Calculated properties

hydroxyl-terminated wurtzite ZnO(0001) with bridging OH at a surface density of 5.6 nm⁻², surface Zn atom (bonded to 4 O; 1.3 Å below the adsorbate-free surface's top heavy atom; one of 2 alike) beside the adsorbed product of the step O-ZnEt* + O3 → O-Zn(OOOEt)* (earlier: ZnEt2 binds at O-H and loses Et as C2H6), coverage 0.92 per nm²; r²SCAN ΔSCF on r²SCAN+rVV10 geometries (remark: its lab check passed, but had no case like this; the slab has an unscreened polarization field; the slab's own field lowers the top's lines by roughly 0.2 eV against the substrate's; its calibration, in a metal, may not carry over; the product may have lower forms); BE(Zn 2p3/2) relative to E$_{vac}$ of the surface prior to adsorption (single-line experimental calibration): 1024.44 eV
bare amorphous InGaZnO4, surface Zn atom (bonded to 3 O, and to C and Zn of the adsorbate; 1.5 Å below the adsorbate-free surface's top heavy atom) beside intact adsorbed ZnMe2, coverage 0.86 per nm²; r²SCAN ΔSCF on r²SCAN+rVV10 geometries (remark: its lab check passed, but had no case like this; one small patch, and a learned potential made the glass; its calibration, in a metal, may not carry over; at best metastable, as a reacted form is lower); BE(Zn 2p3/2) relative to E$_{vac}$ of the surface prior to adsorption (single-line experimental calibration): 1027.49 eV
bare zinc-blende ZnS(110); PBEsol ΔSCF on r²SCAN+rVV10 geometries (remark: its lab check passed, but had no case like this; its calibration, in a metal, may not carry over); bulk-like Zn 2p3/2 binding energy at about 4 Å depth (vacuum-level reference, calibrated using one measured line): 1027.20 eV
bare C54-TiSi2(001), Zn atom (bonded to 2 C, and to 2 Si and 2 Ti of the surface) of intact adsorbed ZnEt2, coverage 0.64 per nm²; PBEsol ΔSCF on r²SCAN+rVV10 geometries (remark: its lab check passed, but had no case like this; the thin slab distorts; the surface is metastable, as it has a lower form; its calibration, in a metal, may not carry over); binding energy E$_b$ of the zinc 2p3/2 level with respect to the Fermi energy after calibration to one experimental line: 1021.51 eV
Ru(0001), with a quarter layer of O in hcp hollows (2×2), Zn atom (in C2H5Zn; bonded to C, and to 3 Ru of the surface) of the adsorbed product of the step ZnEt2 → ZnEt* + Et*, coverage 0.99 per nm²; r²SCAN ΔSCF on r²SCAN+rVV10 geometries (remark: its lab check passed, but had no case like this; its calibration, in a metal, may not carry over; the product may have lower forms); binding energy E$_b$ of the zinc 2p3/2 level with respect to the Fermi energy after calibration to one experimental line: 1021.08 eV
clean α-Al$_2$O$_3$(0001), Zn atom (in CH3Zn; bonded to C, and to 2 O of the surface) of reacted ZnMe2 (split into CH3Zn (on O) and CH3 (on Al)), coverage 0.73 per nm²; PBEsol ΔSCF on r²SCAN+rVV10 geometries (remark: its lab check passed, but had no case like this; its calibration, in a metal, may not carry over; other products may be lower); BE(Zn 2p3/2) relative to E$_{vac}$ of the surface prior to adsorption (single-line experimental calibration): 1026.41 eV
amorphous In$_3$GaZn$_2$O$_8$ capped with amorphous HfO$_2$, mean line of the regular Zn atoms inside the amorphous In3GaZn2O8 in a stack; r²SCAN ΔSCF on HSE06 geometries (remark: one small model of the interface); binding energy (BE) of zinc 2p3/2 electrons referred to the top of the valence band of amorphous In$_3$GaZn$_2$O$_8$, calibrated using one measured line: 1019.82 eV
Si(100)-(2×1), with one H on each dimer atom, Zn atom (in CH3Zn; bonded to C, and to Si of the surface) of reacted ZnMe2 (split into CH3Zn (on Si) and CH3 (on Si)), coverage 0.85 per nm²; r²SCAN ΔSCF on r²SCAN+rVV10 geometries (remark: its lab check passed, but had no case like this; its calibration, in a metal, may not carry over; other products may be lower); BE(Zn 2p3/2) relative to E$_{vac}$ of the surface prior to adsorption (single-line experimental calibration): 1027.32 eV
hydroxylated anatase TiO$_2$(001) surface (4.7 terminal OH/nm²), Zn atom (in C2H5Zn; bonded to C, and to 2 O of the surface) of the adsorbed product of the step O-H* + ZnEt2 → O-ZnEt* + C2H6, coverage 0.78 per nm²; r²SCAN ΔSCF on r²SCAN+rVV10 geometries (remark: its lab check passed, but had no case like this; the real surface's full reconstruction is left out; its calibration, in a metal, may not carry over; the product may have lower forms); BE(Zn 2p3/2) relative to E$_{vac}$ of the surface prior to adsorption (single-line experimental calibration): 1027.39 eV
amorphous In$_3$GaZn$_2$O$_8$ capped with amorphous Al$_2$O$_3$, mean line of the regular Zn atoms inside the amorphous In3GaZn2O8 in a stack; r²SCAN ΔSCF on HSE06 geometries (remark: one small model of the interface); binding energy (BE) of zinc 2p3/2 electrons referred to the top of the valence band of amorphous In$_3$GaZn$_2$O$_8$, calibrated using one measured line: 1019.80 eV
uncovered (111) face of rhodium, Zn atom (in CH3Zn; bonded to C, and to 3 Rh of the surface) of reacted ZnMe2 (split into CH3Zn (on Rh) and CH3 (on Rh)), coverage 1.01 per nm²; PBEsol ΔSCF on r²SCAN+rVV10 geometries (remark: its lab check passed, but had no case like this; its calibration, in a metal, may not carry over; other products may be lower); binding energy E$_b$ of the zinc 2p3/2 level with respect to the Fermi energy after calibration to one experimental line: 1020.75 eV
uncovered (111) face of copper, Zn atom (in C2H5Zn; bonded to C, and to 3 Cu of the surface) of reacted ZnEt2 (split into C2H5Zn (on Cu) and C2H5 (on Cu)), coverage 0.67 per nm²; r²SCAN ΔSCF on r²SCAN+rVV10 geometries (remark: its lab check passed, but had no case like this; its calibration, in a metal, may not carry over; other products may be lower); binding energy E$_b$ of the zinc 2p3/2 level with respect to the Fermi energy after calibration to one experimental line: 1021.26 eV
bare W(110), Zn atom (in C2H5Zn; bonded to C, and to 3 W of the surface) of reacted ZnEt2 (split into C2H5Zn (on W) and C2H5 (on W)), coverage 0.88 per nm²; RPBE ΔSCF on r²SCAN+rVV10 geometries (remark: its lab check passed, but had no case like this; its calibration, in a metal, may not carry over; other products may be lower); binding energy E$_b$ of the zinc 2p3/2 level with respect to the Fermi energy after calibration to one experimental line: 1020.99 eV
amorphous InGaZnO$_4$ capped with amorphous HfO$_2$, mean line of the regular Zn atoms inside the amorphous InGaZnO4 in a stack; PBEsol ΔSCF on HSE06 geometries (remark: one small model of the interface); binding energy (BE) of zinc 2p3/2 electrons referred to the top of the valence band of amorphous InGaZnO$_4$, calibrated using one measured line: 1019.86 eV
uncovered (111) face of aluminum, Zn atom (in C2H5Zn; bonded to C, and to 3 Al of the surface) of reacted ZnEt2 (split into C2H5Zn (on Al) and C2H5 (on Al)), coverage 0.91 per nm²; r²SCAN ΔSCF on r²SCAN+rVV10 geometries (remark: its lab check passed, but had no case like this; its calibration, in a metal, may not carry over; other products may be lower); binding energy E$_b$ of the zinc 2p3/2 level with respect to the Fermi energy after calibration to one experimental line: 1021.39 eV